DFT results

alpha-alumina (space group R$\bar{3}$c), Pt substitutional on Al (Pt$_{Al}$); DD-RSH-CAM; distance from the Pt atom to its nearest neighbour, Al (charge -5): 2.25 Å; displacement of the Pt atom from the lattice site (charge -5): 1.13 Å